crystal & system & functional & remark & (+2/+1) charge transition level above the VBM of amorphous InGaZn4O7 [eV] \\
\hline
N_O near the a-HfO2/a-InGaZn4O7 interface & 0.5 Å into the amorphous InGaZn4O7 from interface 1 & r2SCAN & one site in one model; a metastable level in HSE06; the glass itself may hold the carrier; its depth differs with its charge; the same calculation in HSE06 missed its lab check & 0.66 \\